Calculated properties

## additional cobalt atom in the amorphous TiSi₂O₆ matrix, net charge +3, mean of per-cell minimum-energy sites
r2SCAN results
remark: this method missed its lab check; a learned potential made the glass
first-neighbour distance of the Co atom: 1.72 Å